Calculated properties

r2SCAN+rVV10 gives Cl-substituted m-HfO2(-111), initially bare, with 1.5 O per nm² removed and 2 Cl added for each (A = 1.31 nm² per surface cell) a shift of the vacuum level from the unmodified surface (against the potential deep in the slab) of 0.60 eV.

r2SCAN-D4//ωB97X-D3(BJ) gives the gas-phase dissociative electron attachment e⁻ + SH(OMe) → SH + OCH3⁻ (remark: not checked against measurements) a thermochemical threshold energy at 0 K of 0.91 eV.